## LaRuSn (space group C2/m)
r2SCAN results
formation enthalpy: -0.6 eV/atom